Calculations on I-substituted 2H-MoTe2 (P63/mmc, 1% of Te replaced, N_I = 2.6×10²⁰ cm⁻³) (bulk layered crystal, periodic array of neutral dopants, at the undoped r2SCAN+rVV10 lattice, no spin-orbit coupling) with r²SCAN on r²SCAN+rVV10 geometries (remark: the same calculation in HSE06 missed its lab check) yield a calculated doped-minus-undoped band gap difference using the host-like band edges of -0.014 eV.
With r²SCAN, we obtain for Be-doped InAlP2 (P-4m2, 1.4×10²¹ cm⁻³, 12.5% of In sites substituted) (ordered alloy, periodic array of neutral dopants, at the undoped r2SCAN lattice, no spin-orbit coupling) (remark: not checked against measurements) a band velocity renormalization v/v_undoped at the Fermi surface (corrected for Brillouin-zone folding) of 1.01, an unfolded spectral weight at the Fermi wave vector kF of 96 %, a relative Be weight in the band's Fermi-surface states of 1.3 % and a site-projected band weight at the Fermi surface (replaced atom, before doping) of 2.2 %.
With HSE, we obtain for an O vacancy with added Cl near the interface of HfO2/SiO2 on Si(001) (0.1 Å into the amorphous SiO2 from interface 1, the upper (001) face of Si against SiO2) (remark: one site in one model; the passivant doesn't stay bonded at the defect; its rebonding leaves an atom further out short of a bond) a total spin magnetization in charge state 0 of 1 Bohr magnetons, a d(Cl–Si), shortest bond of the Cl atom, q = 0 of 2.130 Å, a q_IAO(Cl), charge state 0 of -0.34 e and a Hirshfeld spin moment of the Si atom carrying the most spin, charge state 0 of 0.43 Bohr magnetons.
Calculations on one triplet O2 molecule in amorphous Ta2O5 network (at one cell's lowest site, centred 3.24 Å from the nearest atom of the undisturbed glass, closest contact O to O 2.95 Å) with r²SCAN on r²SCAN+rVV10 geometries (remark: not checked against measurements; a learned potential made the glass; the search can miss sites where the gas takes an electron or reacts) yield a dissolution energy (referenced to the free gas, negative if favorable) of -0.09 eV.
Calculations on Bi substituting for S in ordered GeSe0.25S0.75 [P-1, no. 2] (an ordered alloy, on the 2i site with 3 Ge neighbours at a mean 2.43 Å, with the pure elements as reservoirs) with HSE (remark: not checked against measurements) yield a formation energy ΔEf with the Fermi level at the center of the bandgap of 1.95 eV, a favored charge state for the Fermi level at the gap center of -1 e, a formation energy at the VBM for charge state +1 of 1.97 eV, a formation energy at the VBM for charge state 0 of 2.25 eV and a formation energy at the VBM for charge state -1 of 2.77 eV.
Calculations on B on Si's site next to C on Si's site in beta-Si3N4 [P63/m] (net spin 2 μB at charge +1 and 1 μB at charge 0, in a metastable form at charge +1) with r²SCAN (remark: one charge would lose its carrier to a band; from an extrapolated curve; such barriers missed their lab check, and real ones can be far lower) yield a classical activation energy for hole capture at charge 0, from the CC diagram of 0.22 eV and a hole capture barrier from Marcus theory (initial charge state 0) of 0.24 eV.
With r²SCAN+rVV10, we obtain for a slab model of the orthorhombic Pca21 HfO2 (111) surface (free-standing, 5 cation layers) (polar axis c, with 2 × (O replaced by 2 F) on each face per 45 Å² cell) (remark: not checked against measurements) a relaxation of the metal-layer spacing d_1,2 compared with the bulk crystal (first layer on the positive side of the polarization) of 2.4 % and a relaxation of the metal-layer spacing d_2,3 compared with the bulk crystal (first layer on the positive side of the polarization) of 1.3 %.
Calculations on the ligand transfer Cl* + Al(CH3)3 → CH3* + AlCl(CH3)2, which hands CH3 to a top Ga atom (originally bonded to 3 N and 2 Cl) on Cl-covered GaN(0001) having three Cl atoms for each four uppermost Ga (1.05 nm² cell) with r²SCAN+rVV10 (remark: other bonds change too; the polar slab has an unscreened field) yield a change in zero-point energy from the separated reactants to the separated products of 0.06 eV.
Calculations on W(NtBu)2(NMe2)2 adsorbed on fluorinated rutile TiO2(110), with 5.2 terminal F and 5.2 bridging F per nm² (coverage 0.65 per nm², intact) with r²SCAN+rVV10 (remark: the gap nearly closes, so it's sensitive to the cell and method; the surface is metastable, as it has a lower form) yield a shortest bond length between an W atom of the adsorbate and an F atom of the surface of 2.21 Å, a largest adsorption-induced change in W-N bond length of 0.171 Å and a largest adsorption-induced change in C-N bond length of -0.011 Å.
With HSE06 on r²SCAN geometries, we obtain for an O atom (bonded to 3 In; 2.56 Å from the defect) at interstitial H (charge +1; as a hydroxyl; nearest metals In at 2.7 Å, In at 2.7 Å, In at 2.8 Å, In at 2.9 Å and In at 3.0 Å) in amorphous In-Ga oxide (In:Ga = 3:1) (remark: such values missed their lab check; a learned potential made the glass; includes a lasting rearrangement of the glass) a ¹⁷O QCC (C_Q) of 4.49 MHz.
With r²SCAN ΔSCF on r²SCAN+rVV10 geometries, we obtain for a C atom (in C7H9MgO3; bonded to H, O and 2 C) of the adsorbed product of the step O-Mg(EtCp)* + O3 → O-Mg(EtCpO3)* (earlier: Mg(EtCp)2 binds at O-H and loses EtCp as EtCpH) on hydroxylated α-cristobalite SiO2(101) (single silanols, 4.9 OH/nm²) (coverage 0.61 per nm²) (remark: not checked against measurements; the product may have lower forms) a core-level C 1s binding-energy shift (relative to C bonded to H, 2 C and Mg in gaseous Mg(EtCp)2, C-C 1.42 Å, C-Mg 2.32 Å) of 1.58 eV, an initial-state part of the C 1s shift (relative to C bonded to H, 2 C and Mg in gaseous Mg(EtCp)2, C-C 1.42 Å, C-Mg 2.32 Å) of 1.76 eV and a final-state (screening) part of the C 1s shift (relative to C bonded to H, 2 C and Mg in gaseous Mg(EtCp)2, C-C 1.42 Å, C-Mg 2.32 Å) of -0.18 eV.
With HSE, we obtain for Li substituting for Mg in ordered Mg0.5Zn0.5O [Pmc21, no. 26] (an ordered alloy) (remark: a lower state may be missing; the host's gap may be too narrow; not checked against measurements) a (+/0) thermodynamic transition level above the valence band edge of 0.50 eV, a (+/0) thermodynamic transition level below the conduction band edge of 3.36 eV, a (0/−) thermodynamic transition level above the valence band edge of 0.78 eV and a (0/−) thermodynamic transition level below the conduction band edge of 3.08 eV.